Computed values

Q: What does r2SCAN+rVV10 give for atomic S adsorbed on Ir(111), with a quarter layer of O in fcc hollows (2×2) (coverage 0.98 per nm²)?
A: The minimum S-Ir distance between adsorbate S and surface Ir is 2.28 Å.

Q: What does LAK on r2SCAN geometries give for an O atom (neighbours Zn at 1.90 Å (which has 3 O), Zn at 1.93 Å (3 O), Zn at 1.99 Å (4 O), Zn at 2.08 Å (4 O); H at 2.29 Å; 1.85 Å from the defect) at an O vacancy holding one H (charge 0; as H on metal; the missing O was bonded to 1 Ga and 3 Zn; nearest metals Zn at 1.6 Å, Zn at 1.7 Å, Zn at 1.8 Å, Zn at 3.5 Å and Zn at 3.5 Å) in In-Ga-Zn oxide (amorphous, 1:3:6 metal atomic ratio) (remark: a learned potential made the glass; this form is never the stable one in HSE06)?
A: The atomic s spin population ρs in the PAW sphere is 0.005 electrons and the atomic p spin population (PAW sphere) is 0.104 electrons.

Task: estimate the ωB97M-V//r2SCAN+rVV10 result for the reaction O-H* + HfCp(NMe2)3 → O-Hf(C5H5)(NMe2)2* + HNMe2 (HfCp(NMe2)3 = (cyclopentadienyl)tris(dimethylamido)hafnium) at a full inhibitor layer of butanethiol (bound by BuSH + OH* → C4H9S* + H2O; 3.3 per nm²), less one molecule per cell, on amorphous HfO₂ surface bearing 6.7 OH groups per nm² (lateral cell area: 1.19 nm²) (remark: not checked against measurements; one patch of a glass that a learned potential made).
Answer: reaction energy to the adsorbed products, relative to the separated reactants -1.42 eV

Task: estimate the PBEsol on HSE06 geometries result for an O vacancy (charge 0; 5.4 Å into the amorphous SiO2 from the interface at the Si face (0001) of 4H-SiC; nearest its centre are Si at 1.3 Å, Si at 1.4 Å and O at 2.3 Å) in a stack of SiO₂ (nitrided) on SiC (4H polytype, polar planes) (remark: atoms' shifts narrowly missed their lab check; one small model of the interface).
Answer: defect-induced initial-state O 1s CLS of a single atom at 2.9 Å from the centre of the defect 0.14 eV, defect-induced initial-state Si 2p CLS of a single atom at 2.9 Å from the centre of the defect 0.05 eV, defect-induced initial-state O 1s CLS of a single atom at 3.1 Å from the centre of the defect 0.05 eV, defect-induced O 1s BE shift without final-state effects (one atom 3.4 Å from the defect center, lower signed value of the 2 site types there) -0.08 eV, defect-induced O 1s BE shift without final-state effects (one atom 3.4 Å from the defect center, higher signed value of the 2 site types there) -0.01 eV and defect-induced initial-state Si 2p CLS of a single atom at 3.5 Å from the centre of the defect -0.02 eV

Q: What does rev-vdW-DF2 give for an ordered monolayer of the sulfonic acid C12H26O3S (R-SO3H → RSO3* + ½ H2, R = dodecyl) on Ru(0001) (clean surface) (remark: not checked against measurements; a small difference, which magnifies errors)?
A: The energy change per molecule added on taking the packing density from 3.17 to 3.97 per nm² (negative if energy is released) is -3.0 eV and the energy change per molecule added on taking the packing density from 3.97 to 4.54 per nm² (negative if energy is released) is -3.2 eV.

Task: estimate the r2SCAN on r2SCAN+rVV10 geometries result for the reaction Si-H + HBr → Si-Br + H2 of one molecule with one Si-H bond in a-SiCN:H with 39 at.% H (modeled as Si₃₆N₂₂C₂₈H₅₄) (single typical site, bond length 1.5 Å, target Si coordination: 1 H, 1 N, 2 C, leaving H coordination: 1 Si) (remark: the same calculation in r2SCAN+rVV10 missed its lab check on reaction energies; the glass is a bond-switching model).
Answer: E_products − E_reactants (free molecule and empty glass as reactants, byproduct removed to the gas phase) -0.82 eV

Task: estimate the r2SCAN+rVV10 result for a 4-atom Ir cluster on α-cristobalite SiO2(101) with 4.9 Si-CH3 per nm² (lowest flat-lying form).
Answer: minimum Ir–Ir distance within the cluster 2.39 Å, nearest-neighbour distance to surface H 1.75 Å, overall charge state of the cluster from Bader charge analysis -0.01 e, Σm_Hirshfeld over the cluster atoms (spin only) 3.8 μB and cluster–support adhesion energy, E_adh (gas-phase cluster fixed in the adsorbed geometry as reference, positive for binding) 1.03 eV

Task: estimate the a collision-limit estimate on ωB97M(2)//PBE0-D3(BJ) with Lindemann falloff result for the gas-phase reaction Co(CO)4 → Co(CO)3 + CO (remark: not checked against measurements; far from the other functionals).
Answer: upper bound on the rate constant as log10(k/s⁻¹), 300 °C, 100 Pa N₂ -0.1

Q: What does r2SCAN+rVV10 give for wurtzite AlN doped with 25% Sc on the cation sites ((0001) epitaxial film, +2% biaxial strain, alloy modeled by one Al₃₆Sc₁₂N₄₈ SQS)?
A: The mean basal-plane Born effective charge of Al (⊥ c) is 2.62 e, the mean transverse (Born) effective charge Z*T of Al for displacement and polarization along c is 2.78 e, the mean basal-plane Born effective charge of Sc (⊥ c) is 2.96 e, the mean transverse (Born) effective charge Z*T of Sc for displacement and polarization along c is 3.33 e, the mean basal-plane Born effective charge of N (⊥ c) is -2.70 e and the mean transverse (Born) effective charge Z*T of N for displacement and polarization along c is -2.91 e.

Task: estimate the r2SCAN with semicore states result for an O atom (bonded to 3 In and 1 Zn at 2.01 to 2.38 Å) in amorphous In-Zn-O with In:Zn = 1:1 (defect-free quenched configuration #2) (remark: such values missed their lab check; a learned potential made the glass).
Answer: nuclear quadrupole coupling constant C_Q of ¹⁷O -3.92 MHz

Task: estimate the DFT-HSE06 result for Coᵢ in w-InN (remark: this charge state isn't settled).
Answer: minimum Co–N interatomic distance in charge state +2 1.88 Å

Task: estimate the rev-vdW-DF2 result for cyclo[CH(SiH2)CHCHCHCH] adsorbed on Si-terminated C49-TiSi2(021) (axes a < c < b).
Answer: net atoms-in-molecules (AIM) charge of the adsorbate -2.50 e, work function shift on adsorption at 1 adsorbate per 1.36 nm² -0.53 eV and harmonic ν_max of the adsorbate 2951 1/cm